Computed values

According to RPBE on rescaled r²SCAN geometries, the Al_Cu–Cl_Cu defect pair in copper (Cu) (Fm-3m) (108-site supercell, pair separation 3.77 Å, lattice-site separation 3.57 Å, 4 common host neighbors) (remark: the same calculation in r2SCAN missed its lab check on indium's pairs in Cu and Ag) has a binding energy (positive for attraction) of 0.024 eV.